Formula & Symmetry & Theory & Result \\
\hline
CdBeZn2O4 & I-42m & DFT-HSE06 & density 5.884 g/cm³; mean distance to the nearest neighbour 1.809 Å; lattice constant a 4.618 Å; lattice constant c 8.367 Å; mean distance from the Cd site to its 4 nearest neighbours 2.185 Å \\
Al$_{2}$In$_{2}$PAsSb$_{2}$ & Fmm2 & DFT-r2SCAN & density 4.697 g/cm³; mean distance to the nearest neighbour 2.538 Å; lattice constant a 8.517 Å; lattice constant b 8.632 Å; lattice constant c 12.18 Å; mean distance from In to its 4 nearest neighbours 2.703 Å \\
V2Ni3 & I4/mmm & DFT-r2SCAN & density 8.151 g/cm³; mean distance to the nearest neighbour 2.491 Å; lattice constant a 2.497 Å; lattice constant c 18.16 Å; mean distance from the Ni site to its 12 nearest neighbours 2.516 Å \\
LiTaS$_{3}$ & R3c & DFT-r2SCAN & density 4.925 g/cm³; mean distance to the nearest neighbour 2.365 Å; lattice constant a 6.280 Å; lattice constant c 16.82 Å; mean distance from the S site to its 4 nearest neighbours 2.518 Å \\
IrSi$_{2}$ & Pnnm & DFT-r2SCAN & density 8.832 g/cm³; mean distance to the nearest neighbour 2.410 Å; lattice constant a 5.711 Å; lattice constant b 5.795 Å; lattice constant c 2.823 Å; mean distance from the Ir site to its 8 nearest neighbours 2.528 Å \\
CsLiAgCl2I & P21 & DFT-r2SCAN & density 3.756 g/cm³; mean distance to the nearest neighbour 2.616 Å; lattice constant a 7.717 Å; lattice constant b 6.072 Å; lattice constant c 8.814 Å; β of the conventional cell 107.4 ° \\
AuIn3P2Te2 & P-4m2 & DFT-r2SCAN & density 6.059 g/cm³; mean distance to the nearest neighbour 2.637 Å; lattice constant a 4.336 Å; lattice constant c 12.52 Å; mean distance from the Au site to its 4 nearest neighbours 2.717 Å \\
VCr2Rh9 & P-3m1 & DFT-r2SCAN & density 11.07 g/cm³; mean distance to the nearest neighbour 2.657 Å; lattice constant a 5.348 Å; lattice constant c 6.547 Å; mean distance from the V site to its 12 nearest neighbours 2.665 Å \\